crystal, space group, theory, remark, result
Mo4InS8, F-43m, r²SCAN, has imaginary modes, most negative phonon frequency -159 cm-1
La3SrO4Se3, Amm2, r²SCAN, has imaginary modes, most negative phonon frequency -152 cm-1; ω_max 551 cm-1
TaLaSr2O6, C2/m, r²SCAN, has imaginary modes, most negative phonon frequency -83 cm-1; ω_max 783 cm-1
chinleite-(Nd) (NaNd(SO4)2·H2O), -, r²SCAN, has imaginary modes, most negative phonon frequency -156 cm-1; ω_max 3794 cm-1; maximum longitudinal phonon frequency at the Gamma point 3794 cm-1
V2In2O7, Cm, r²SCAN+U, has imaginary modes, most negative phonon frequency -77 cm-1; ω_max 827 cm-1; maximum longitudinal phonon frequency at the Gamma point 796 cm-1
PrBa2SbO6, Fm-3m, r²SCAN, has imaginary modes, most negative phonon frequency -106 cm-1; ω_max 763 cm-1
CuAs2O6, C2/c, r²SCAN, has imaginary modes, most negative phonon frequency -48 cm-1; ω_max 982 cm-1; maximum longitudinal phonon frequency at the Gamma point 982 cm-1
BaIrV2O8, P-3, r²SCAN, has imaginary modes, most negative phonon frequency -228 cm-1